Q: What does DFT-r2SCAN give for orthorhombic W<sub>3</sub>O<sub>8</sub> in Cmmm, No. 65?
A: The computed E<sub>gap</sub> is 0.00 eV.

Q: What does DFT-HSE06 give for RbNaHfF6 in F-43m?
A: The computed E<sub>gap</sub> is 9.46 eV.